{"formula": "FeCo2Rh", "sg": "Pnma", "xc": "PBEsol", "density of states within about 0.4 eV of the Fermi energy [states/eV per atom]": 1.547, "electron spin polarization in an energy window around EF [%]": -0.84, "largest single-site spin moment (m_max) [μB]": 2.494, "total energy with respect to the I-4m2 structure [meV/atom]": 16.96}
{"formula": "MnNb2S4Se2", "sg": "P3m1", "case": "moments aligned ferromagnetically", "xc": "r2SCAN+rVV10", "density of states within about 0.4 eV of the Fermi energy [states/eV per atom]": 0.554, "electron spin polarization in an energy window around EF [%]": 15.86, "largest single-site spin moment (m_max) [μB]": 3.386}
{"formula": "CuWS4", "sg": "P2/c", "case": "at 6 GPa", "xc": "optB88-vdW", "density of states within about 0.4 eV of the Fermi energy [states/eV per atom]": 0.493}
{"formula": "PuRuB4", "sg": "Cmmm", "case": "uniaxial strain ∥ [010]: +3%", "xc": "PBEsol", "remark": "not the ground state", "density of states within about 0.4 eV of the Fermi energy [states/eV per atom]": 0.869, "electron spin polarization in an energy window around EF [%]": 69.14, "largest single-site spin moment (m_max) [μB]": 4.164, "strain-induced change in total energy [meV/atom]": 12.70, "uniaxial stress σ (positive in tension) [GPa]": 13.27}
{"formula": "Mn4HgO5", "sg": "I4/m", "case": "non-spin-polarized", "xc": "AM05", "density of states within about 0.4 eV of the Fermi energy [states/eV per atom]": 1.700}
{"formula": "Cr3Co13", "sg": "Amm2", "xc": "PBEsol", "remark": "doubtful", "density of states within about 0.4 eV of the Fermi energy [states/eV per atom]": 1.436, "electron spin polarization in an energy window around EF [%]": -17.21, "largest single-site spin moment (m_max) [μB]": 1.414}
{"formula": "Ta3HfO8", "sg": "I4/mmm", "xc": "WC", "density of states within about 0.4 eV of the Fermi energy [states/eV per atom]": 0.910}
{"formula": "MgNb5O12", "sg": "C2", "xc": "r2SCAN+D3(BJ)-ATM", "density of states within about 0.4 eV of the Fermi energy [states/eV per atom]": 0.271}
{"formula": "CaCoNiSi2", "sg": "I-4", "xc": "TASK", "density of states within about 0.4 eV of the Fermi energy [states/eV per atom]": 0.509, "electron spin polarization in an energy window around EF [%]": 2.29, "largest single-site spin moment (m_max) [μB]": 0.864}
{"formula": "TiRuSi", "sg": "Pnma", "case": "uniaxial strain ∥ [010]: +2%", "xc": "LDA", "remark": "doubtful: the average over energy may be far from the value at the Fermi level itself, and can even change the other way", "density of states within about 0.4 eV of the Fermi energy [states/eV per atom]": 0.571}
{"formula": "Hf2Pt2Se5Te3", "sg": "Pm", "xc": "LDA", "density of states within about 0.4 eV of the Fermi energy [states/eV per atom]": 0.284}
{"formula": "Ba3CaGe2O9", "sg": "P-3m1", "xc": "BEEF-vdW", "density of states within about 0.4 eV of the Fermi energy [states/eV per atom]": 0.737}
{"formula": "MnPd3Ag4", "sg": "Immm", "case": "spins ferromagnetic", "xc": "r2SCAN", "density of states within about 0.4 eV of the Fermi energy [states/eV per atom]": 0.293, "electron spin polarization in an energy window around EF [%]": -12.65, "largest single-site spin moment (m_max) [μB]": 4.248}
{"formula": "Sc5TiZn6", "sg": "Immm", "xc": "r2SCAN", "density of states within about 0.4 eV of the Fermi energy [states/eV per atom]": 0.674, "electron spin polarization in an energy window around EF [%]": 0.41, "modulus of rigidity (Hill average) [GPa]": 46.41, "E_Hill [GPa]": 117.7, "largest single-site spin moment (m_max) [μB]": 1.206, "ν_VRH": 0.268}
{"formula": "HfZr2Pd4As4", "sg": "Pm", "xc": "mBEEF", "remark": "doubtful: the average over energy may be far from the value at the Fermi level itself, and can even change the other way", "density of states within about 0.4 eV of the Fermi energy [states/eV per atom]": 0.206}
{"formula": "HfSnPt2S8", "sg": "P2/m", "case": "+2% isotropic strain within the (001) plane", "xc": "LDA", "density of states within about 0.4 eV of the Fermi energy [states/eV per atom]": 0.208}
{"formula": "Cr4SbP7", "sg": "P1", "xc": "mTASK", "density of states within about 0.4 eV of the Fermi energy [states/eV per atom]": 0.345}
{"formula": "Rh2Pt4In7Sn", "sg": "Pm", "case": "uniaxial strain ∥ [100]: +0.8%", "xc": "HSE12", "density of states within about 0.4 eV of the Fermi energy [states/eV per atom]": 0.372}
{"formula": "elemental iron (Fe)", "sg": "Fm-3m", "case": "noncoplanar tetrahedral spin state", "xc": "AM05", "density of states within about 0.4 eV of the Fermi energy [states/eV per atom]": 1.438, "largest single-site spin moment (m_max) [μB]": 1.122, "experiment": "Fe (γ (fcc)): ordered moment 0.7 μB (for Fe, precipitates in fcc copper, 1.5-4.6 K, neutron diffraction)"}
{"formula": "FeCo4Ni8", "sg": "C2/m", "case": "at 4 GPa", "xc": "BEEF-vdW", "density of states within about 0.4 eV of the Fermi energy [states/eV per atom]": 1.084, "electron spin polarization in an energy window around EF [%]": -66.87, "largest single-site spin moment (m_max) [μB]": 2.629}
{"formula": "Gd2AgPtAl8Ge4", "sg": "C2/m", "xc": "HSE06", "density of states within about 0.4 eV of the Fermi energy [states/eV per atom]": 0.168, "electron spin polarization in an energy window around EF [%]": 9.75, "largest single-site spin moment (m_max) [μB]": 7.119}
{"formula": "Ge7Si6C3", "sg": "R3m", "xc": "PBEsol", "density of states within about 0.4 eV of the Fermi energy [states/eV per atom]": 0.143}
{"formula": "BaSr2CaMg4Co4Sn8", "sg": "I4/mmm", "case": "using the BaSr2CaMg4Co4Ga8 cell parameters", "xc": "r2SCAN", "density of states within about 0.4 eV of the Fermi energy [states/eV per atom]": 0.430}
{"formula": "tetraphosphorus triselenide (P4Se3)", "sg": "R-3m", "xc": "r2SCAN+D3(BJ)", "density of states within about 0.4 eV of the Fermi energy [states/eV per atom]": 0.107}